Calculated properties

formula, space group, system, method, WF [eV], measured
Ti2CrRh, "P4/mmm, No. 123", (1 0 2) facet, DFT-r2SCAN, 4.40, -
Ca2Pd4Ge3, "Cmce, No. 64", (1 1 0) facet, DFT-r2SCAN, 3.74, -
FeCuAl, "P4/nmm, No. 129", (1 0 2) facet, DFT-r2SCAN, 4.39, -
bcc Fe, "Im-3m, No. 229", (4 1 1) facet, DFT-r2SCAN, 3.82, Fe (Im-3m): work function 4.62 eV
NiAs-type PtBi, -, (21-30) facet, DFT-r2SCAN, 4.31, -
TiPtSi, Pnma, (101) surface, DFT-r2SCAN, 4.15, -
NbGe2, "P6_222, No. 180", (10-11) facet, DFT-r2SCAN, 4.56, -
Ta3Pd7Au2, "I4/mmm, No. 139", (1 1 6) facet, DFT-r2SCAN, 4.85, -
MnFeGa2, "Pmmm, No. 47", (0 1 2) facet, DFT-r2SCAN, 4.60, -
V3Si2O8, "P2_1/c, No. 14", (1 0 -1) facet, DFT-r2SCAN, 4.94, -
ZrTi2Ni, "Cmcm, No. 63", "(0 2 1) facet, nonmagnetic calculation", DFT-r2SCAN, 3.59, -
MnOs3, "P6_3/mmc, No. 194", (10-11) facet, DFT-r2SCAN, 4.56, -
TaZn3, "Pm-3m, No. 221", (1 1 1) facet, DFT-r2SCAN, 4.42, -
Hf2MoSi2, "P4/mbm, No. 127", (2 0 1) facet, DFT-r2SCAN, 4.38, -
Pt7InSi2, "I4/mmm, No. 139", (1 1 8) facet, DFT-r2SCAN, 5.13, -
Cr2Ga, I4/mmm, (103) surface, DFT-r2SCAN, 4.73, -
MgNi4As2, P42/mnm, "(301) surface, no spin", DFT-r2SCAN, 4.20, -
Sr3Ti2O6, "I4/mmm, No. 139", (0 0 1) facet, DFT-r2SCAN, 1.74, -
Nb2Mn3Ni, P63/mmc, (21-30) surface, DFT-r2SCAN, 3.97, -
GdCoAl4, "Pmma, No. 51", (2 1 1) facet, DFT-r2SCAN, 4.21, -
Fe3C, "P6_322, No. 182", (11-22) facet, DFT-r2SCAN, 4.34, -
epsilon-Cu3Sb, -, (0 0 1) facet, DFT-r2SCAN, 4.56, -
ZrNbGa, "P6_3/mmc, No. 194", (21-30) facet, DFT-r2SCAN, 4.08, -
Pt2V8O15, "C2/c, No. 15", (1 0 -2) facet, DFT-r2SCAN, 4.21, -
TaGe, Pnma, (210) surface, DFT-r2SCAN, 4.41, -
CaTi2N3, "Immm, No. 71", (0 1 0) facet, DFT-r2SCAN, 2.75, -
HfZr2Rh3, "Immm, No. 71", (0 0 1) facet, DFT-r2SCAN, 3.94, -
AuGa, "Pnma, No. 62", (2 1 0) facet, DFT (LDA), 4.90, -
Fe3NiN, "Pm-3m, No. 221", (1 1 0) facet, DFT-r2SCAN, 3.72, -
CoB, "Pnma, No. 62", "(2 1 1) facet, nonmagnetic calculation", DFT-r2SCAN, 5.09, -
Ti4Sn, "Imma, No. 74", (1 0 0) facet, DFT-r2SCAN, 4.10, -
Sc3GeSe2, "Immm, No. 71", (1 0 5) facet, DFT-r2SCAN, 3.28, -